Simulation summary

| compound | space group | functional | electrons per atom (filled shells, La 5d) | band centre from the Fermi level (filled shells, La 5d) [eV] | electrons per atom (filled shells, La 4f) | band centre from the Fermi level (filled shells, La 4f) [eV] | electrons per atom (filled shells, Rh 4d) | band centre from the Fermi level (filled shells, Rh 4d) [eV] |
|---|---|---|---|---|---|---|---|---|
| orthorhombic In₄Rh₂LaSr | Amm2, No. 38 | DFT-r2SCAN | 2.1 | -2.59 | 0.2 | -1.69 | 8.5 | -2.20 |